First-principles data

The band of the Si-Cl stretch of Cl bonded to Si (mixed with the motion of the slab's own bonds; one mode per cell) at the reacting site after the step HfCl4 → HfCl3* + Cl* on bare Si(100), with buckled dimers (p(2×2)) (1.2 nm² cell) was studied in r²SCAN+rVV10 (remark: not checked against measurements; this method's intensities are noisy on Si and Ge, and weak ones by twofold or more; the product may have lower forms), where its infrared intensity I_⊥ (per cell, field perpendicular to the surface plane) equals 17 km/mol. Within rev-vdW-DF2, the band of the Hf-O stretch of OH bonded to Hf (one mode per cell) at the reacting site after the step Hf-O-H* + SiH3(NiPr2) → Hf-O-SiH3* + HNiPr2 (earlier: HfCl4 binds at O-H and loses Cl as HCl, then H2O replaces the grafted group's Cl with OH, releasing HCl (three times)) on hydroxylated α-cristobalite SiO2(101) (single silanols, 4.9 OH/nm²) (supercell cross-section 1.6 nm²) (remark: not checked against measurements; the product may have lower forms; less sure, as it couples to atoms that were held) is found to have an infrared intensity I_⊥ (per cell, field perpendicular to the surface plane) of 1.5 km/mol.